First-principles data

Task: estimate the r2SCAN ΔSCF on r2SCAN+rVV10 geometries result for a surface Zr atom (bonded to 6 O, and to O of the adsorbate; 1.6 Å below the adsorbate-free surface's top heavy atom; one of 2 alike) beside intact adsorbed Si(nPr)(OMe)3 on hydroxylated monoclinic ZrO$_{2}$ ($\bar{1}$11) facet with 4.5 μ-OH groups per nm² (coverage 0.75 per nm²) (remark: its lab check passed, but had no case like this; its calibration, in a metal, may not carry over; a bond of the surface opens; less sure for a transition metal in a compound).
Answer: Zr 3d5/2 core-level binding energy (CLBE, from the surface's pre-adsorption vacuum level, aligned to one measured peak) 186.16 eV